Compound; Symmetry; System; Method; Cell volume per atom [Å³/atom]
NbW4Mo5; P4/mmm; -; DFT (PBEsol); 16
VMnAl2; P4/mmm; +1.5% biaxial strain in the (001) plane; DFT-LDA; 13
C3I3As3; R-3c; at 3 GPa; r2SCAN+D3(BJ); 26
Sc3PtNi2; P4/mmm; -; MACE-MPA-0 (machine-learned potential); 17